Calculated properties

compound  system  theory  remark  infrared band strength per cell for out-of-plane polarisation [km/mol]
α-cristobalite SiO2(101) with a single-silanol density of 4.9 nm⁻²  band of the O-H stretch of OH bonded to Hf (one mode per cell) at the reacting site after the step O-Hf(OMe)3* + H2O → O-Hf(OH)(OMe)2* + MeOH (earlier: Hf(OMe)4 monomer binds at O-H and loses OMe as MeOH), 1.6 nm² cell  DFT-PBEsol  not checked against measurements; the product may have lower forms  18
bare buckled-dimer Si(100)-p(2×2) surface  band of the C-H stretch of CH3 bonded to N (mixed with the antisymmetric C-H stretch of CH3 bonded to N; the higher in wavenumber of 2 such; one mode per cell) at the reacting site after the step HfCp(NMe2)3 → Hf(C5H5)(NMe2)2* + NMe2*, 1.2 nm² cell  DFT-PBEsol  not checked against measurements; the product may have lower forms  12